When an O atom (bonded to 2 In and 1 Ga; 3.46 Å from the defect) at interstitial H (charge +1; as a hydroxyl; nearest metals Zn at 2.5 Å, Zn at 2.5 Å, In at 2.7 Å, Ga at 3.0 Å and Ga at 3.0 Å) in a-InGaZnO4 (cooling rate 270 K/ps) is calculated with HSE06 on r²SCAN geometries (remark: such values missed their lab check; a learned potential made the glass), the quadrupole coupling C_Q of ¹⁷O is 5.85 MHz.